Within r2SCAN, SrLa2Ag6 (P6/mmm) is found to have a Re(ε) at 633 nm of -8.0 and a dielectric loss factor ε″ at 633 nm wavelength of 10. Within HSE06, LiCe5S8 (I-4, No. 82) is found to have a calculated energy gap of 2.77 eV. TiPt8Cu2 (C2/m, No. 12) was studied in r2SCAN, where its Re(ε) at 633 nm equals -12 and its dielectric loss factor ε″ at 633 nm wavelength equals 37. Within r2SCAN, HfZrPt6 (P4/mmm) is found to have a density of states at the Fermi level with spin-orbit coupling of 0.06 per eV per atom and a SOC-corrected cohesive energy of 6.41 eV per atom.